According to r2SCAN+rVV10, the band of the symmetric C-H stretch of CH3 bonded to C (2 modes per cell) at the reacting site after the step O-HfCl3* + iPrOH → O-HfCl2(OiPr)* + HCl (earlier: HfCl4 binds at O-H and loses Cl as HCl) on (101) surface of α-cristobalite SiO$_2$ with 4.9 Q³ silanols/nm² (1.6 nm² supercell) (remark: such values missed their lab check in r2SCAN+rVV10; the product may have lower forms) has a mean harmonic wavenumber weighted by IR intensity of 3019 1/cm, an anharmonic wavenumber estimated from a Morse potential of 2892 1/cm and a ν̃_harm with H replaced by ²H of 2169 1/cm.
According to rev-vdW-DF2, the band of the bend of SiH bonded to two Cl and Si (the lower in wavenumber of 2 such; one mode per cell) at the reacting site after the step SiHCl3(g) → SiHCl2* + Cl* (at the two atoms of one dimer (bare Si and bare Si)) on Cl/Si(001)-(2×1) (fully covered apart from the reacting sites) (2.4 nm² supercell) (remark: the product may have lower forms) has a vibrational frequency in the harmonic approximation of 725 1/cm.
According to PBEsol at r2SCAN's lattice, a strontium dopant on a hafnium site paired with a silicon dopant on a hafnium site in polar orthorhombic hafnium oxide [Pca2$_1$] (charge -2, C1 symmetry, local vibrational mode: the 3rd highest of 3, mainly a stretch of O-Si) (remark: its lab check passed, but had no case like this; may lie within the host's longitudinal optical band) has a vibrational frequency in the harmonic approximation of 791 1/cm.